Al2AsSb [P3m1]
functional: PBE+D3(BJ)
atomic volume: 26.2 A^3/atom